MnGe3Te4 (R-3m) by PBEsol+SOC → net spin moment 0.62 μB/atom